First-principles data

The band of the Si-N stretch of NH2 bonded to Si (mixed with the motion of the slab's own bonds; 6 modes per cell) at the reacting site before the step N-MoF5* + NH3 → N-MoF4(NH2)* + HF (earlier: MoF6 binds at N-H and loses F as HF; one surface proton had also moved) on β-Si3N4(0001) with 6.0 NH2 and 6.0 NH per nm² (1.5 nm² cell) was studied in r²SCAN+rVV10 (remark: such values missed their lab check in r2SCAN+rVV10; less sure, as it couples to atoms that were held), where its harmonic wavenumber of the lowest mode in the band equals 858 cm⁻¹, its highest harmonic frequency in the band equals 895 cm⁻¹, its harmonic wavenumber for polarization perpendicular to the surface equals 879 cm⁻¹ and its ν̃_harm for in-plane polarised light equals 868 cm⁻¹.

The band of the umbrella of CH3 bonded to O (3 modes per cell) at the reacting site before the step O-Hf(OMe)3* + H2S → O-Hf(OMe)2(SH)* + MeOH (earlier: Hf(OMe)4 monomer binds at O-H and loses OMe as MeOH) on hydroxylated α-cristobalite SiO2(101) (single silanols, 4.9 OH/nm²) (simulation cell of 1.6 nm²) was studied in r²SCAN+rVV10 (remark: such values missed their lab check in r2SCAN+rVV10), where its harmonic wavenumber of the lowest mode in the band equals 1466 cm⁻¹ and its highest harmonic frequency in the band equals 1473 cm⁻¹.

Within r²SCAN+rVV10, the band of the symmetric C-H stretch of CH3 bonded to C (6 modes per cell) at the reacting site after the step Si-H* + Hf(NEt2)4 → Si-Hf(NEt2)3* + HNEt2 on Si(100)-(2×1) with the dangling bond of each dimer atom saturated by H (simulation cell of 1.2 nm²) (remark: the product may have lower forms) is found to have a harmonic wavenumber of the lowest mode in the band of 3007 cm⁻¹, a highest harmonic frequency in the band of 3021 cm⁻¹, a harmonic wavenumber for polarization perpendicular to the surface of 3019 cm⁻¹ and a ν̃_harm for in-plane polarised light of 3014 cm⁻¹.

Within r²SCAN+rVV10, the band of the umbrella of CH3 bonded to N (mixed with the antisymmetric deformation of CH3 bonded to N; 7 modes per cell) at the reacting site after the step Ti(NMe2)4 → Ti(NMe2)3* + NMe2* on bare (0001)-oriented Ru (simulation cell of 1.0 nm²) (remark: such values missed their lab check in r2SCAN+rVV10; the product may have lower forms) is found to have a harmonic wavenumber of the lowest mode in the band of 1398 cm⁻¹ and a highest harmonic frequency in the band of 1438 cm⁻¹.

The band of the Ge-H stretch of GeH bonded to three Ge (5 modes per cell) at the reacting site before the step Ge-H* + Hf(NMe2)4 → Ge-Hf(NMe2)3* + HNMe2 on hydrogen-terminated germanium (111) with one hydrogen atom on every surface atom (simulation cell of 1.2 nm²) was studied in r²SCAN+rVV10, where its harmonic wavenumber of the lowest mode in the band equals 2037 cm⁻¹ and its highest harmonic frequency in the band equals 2046 cm⁻¹.

The band of the scissor of CH2 bonded to C and Ga (2 modes per cell) at the reacting site after the step O-H* + GaEt3 → O-GaEt2* + C2H6 on hydroxylated monoclinic HfO2(-111), with 2.3 terminal OH and 2.3 bridging OH per nm² (1.3 nm² cell) was studied in r²SCAN+rVV10 (remark: such values missed their lab check in r2SCAN+rVV10; the product may have lower forms), where its harmonic wavenumber of the lowest mode in the band equals 1436 cm⁻¹ and its highest harmonic frequency in the band equals 1442 cm⁻¹.

The band of the C-O stretch of CO bonded to Ni and Rh (2 modes per cell) at the reacting site after the step Ni(CO)4 → Ni(CO)3* + CO* on bare (111)-oriented Rh (simulation cell of 1.0 nm²) was studied in r²SCAN+rVV10 (remark: such values missed their lab check in r2SCAN+rVV10; the product may have lower forms), where its harmonic wavenumber of the lowest mode in the band equals 1894 cm⁻¹ and its highest harmonic frequency in the band equals 1907 cm⁻¹.

Within r²SCAN+rVV10, the band of the C-H stretch of CH bonded to two C and Co (the lower in wavenumber of 2 such; 2 modes per cell) at the reacting site after the step CoCp(CO)2 → Co(C5H5)(CO)* + CO* on bare (110)-oriented Mo (simulation cell of 1.1 nm²) (remark: such values missed their lab check in r2SCAN+rVV10; the product may have lower forms) is found to have a harmonic wavenumber of the lowest mode in the band of 3149 cm⁻¹ and a highest harmonic frequency in the band of 3163 cm⁻¹.

Within r²SCAN+rVV10, the band of the Ti-O stretch of OH bonded to Ti (the lower in wavenumber of 2 such; 3 modes per cell) on hydroxylated anatase TiO2(001), with 4.7 terminal OH per nm² (1.3 nm² cell) (remark: such values missed their lab check in r2SCAN+rVV10; the real surface's full reconstruction is left out) is found to have a harmonic wavenumber of the lowest mode in the band of 645 cm⁻¹ and a highest harmonic frequency in the band of 658 cm⁻¹.

The band of the scissor of NH2 bonded to Al (mixed with the scissor of NH2 bonded to Hf; 4 modes per cell) at the reacting site before the step N-H* + N-Hf(NH2)3* → (N)2Hf(NH2)2* + NH3 (earlier: HfCl4 binds at N-H and loses Cl as HCl, then NH3 replaces the grafted group's Cl with NH2, releasing HCl (three times)) on NH2/H-terminated AlN(10-10) (one NH2 on each surface Al, one H on each surface N) (simulation cell of 0.9 nm²) was studied in r²SCAN+rVV10, where its harmonic wavenumber of the lowest mode in the band equals 1549 cm⁻¹, its highest harmonic frequency in the band equals 1587 cm⁻¹, its harmonic wavenumber for polarization perpendicular to the surface equals 1572 cm⁻¹ and its ν̃_harm for in-plane polarised light equals 1553 cm⁻¹.

The band of the antisymmetric C-H stretch of CH3 bonded to N (the 2nd highest in wavenumber of 3 such; 12 modes per cell) at the reacting site after the step Hf(NMe2)4 → Hf(NMe2)3* + NMe2* on pristine GaN(10-10) (simulation cell of 1.0 nm²) was studied in r²SCAN+rVV10 (remark: the product may have lower forms), where its harmonic wavenumber of the lowest mode in the band equals 2987 cm⁻¹, its highest harmonic frequency in the band equals 3073 cm⁻¹, its harmonic wavenumber for polarization perpendicular to the surface equals 3016 cm⁻¹ and its ν̃_harm for in-plane polarised light equals 3003 cm⁻¹.

Within r²SCAN+rVV10, the band of the antisymmetric C-H stretch of CH3 bonded to Mg and Si (mixed with the antisymmetric C-H stretch of CH3 bonded to Si; 2 modes per cell) at the reacting site after the step SiMe3(NMe2) → SiMe3* + NMe2* on pristine MgO(100) (simulation cell of 1.4 nm²) (remark: such values missed their lab check in r2SCAN+rVV10; the product may have lower forms) is found to have a harmonic wavenumber of the lowest mode in the band of 3065 cm⁻¹ and a highest harmonic frequency in the band of 3097 cm⁻¹.

The band of the skeletal bend at C bonded to three C and Ru (mixed with the skeletal bend at CH bonded to two C and Ru; the 3rd highest in wavenumber of 4 such; 2 modes per cell) at the reacting site after the step Ru(EtCp)2 → C14H17Ru* + H* (Ru(EtCp)2 dissociates at a C-H bond of an ethyl's CH3) on Ir(111)-(2×2)-O (fcc hollow, 1/4 ML) (simulation cell of 1.0 nm²) was studied in r²SCAN+rVV10 (remark: such values missed their lab check in r2SCAN+rVV10; the product may have lower forms), where its harmonic wavenumber of the lowest mode in the band equals 592 cm⁻¹ and its highest harmonic frequency in the band equals 616 cm⁻¹.

The band of the antisymmetric C-H stretch of CH3 bonded to C (6 modes per cell) at the reacting site after the step Si-H* + Hf(NEtMe)4 → Si-Hf(NEtMe)3* + HNEtMe on H/Si0.5Ge0.5(100)-(2×1) with two H per dimer (one on each atom) (simulation cell of 1.2 nm²) was studied in r²SCAN+rVV10 (remark: one random arrangement of the alloy; the product may have lower forms), where its harmonic wavenumber of the lowest mode in the band equals 3087 cm⁻¹ and its highest harmonic frequency in the band equals 3098 cm⁻¹.

The band of the bend of OH bonded to two Al (the 3rd highest in wavenumber of 4 such; 4 modes per cell) at the reacting site after the step O-H* + MoCl5 → O-MoCl4* + HCl on hydroxylated α-Al2O3(0001) (15.3 bridging OH/nm²) (simulation cell of 1.4 nm²) was studied in r²SCAN+rVV10 (remark: such values missed their lab check in r2SCAN+rVV10; the product may have lower forms), where its harmonic wavenumber of the lowest mode in the band equals 874 cm⁻¹ and its highest harmonic frequency in the band equals 892 cm⁻¹.

The band of the Ga-O stretch of OH bonded to Ga (4 modes per cell) at the reacting site after the step O-H* + MoO2Cl2 → O-MoO2Cl* + HCl on OH/H-terminated GaAs(110) (one OH on each surface Ga, one H on each surface As) (simulation cell of 1.4 nm²) was studied in r²SCAN+rVV10 (remark: the product may have lower forms), where its harmonic wavenumber of the lowest mode in the band equals 621 cm⁻¹ and its highest harmonic frequency in the band equals 642 cm⁻¹.